Q: What does r²SCAN give for Cu₂GaAlSe₄ (space group Ama2)?
A: The crystal density is 5.134 g/cm^3, the average nearest-neighbour interatomic distance is 2.384 angstrom, the lattice parameter a is 7.933 angstrom, the unit cell dimension b is 7.911 angstrom and the c-axis lattice parameter is 11.12 angstrom.